Calculated properties

According to hybrid DFT (HSE06), the $\mathrm{V_{Al}}$-$\mathrm{H_{i}}$ complex in rhombohedral AlLaO$_3$ (remark: the host may rearrange around v_Al–H_i(0); a level of v_Al–H_i may be missing) has a spin magnetic moment in the 0 charge state of 0 Bohr magnetons.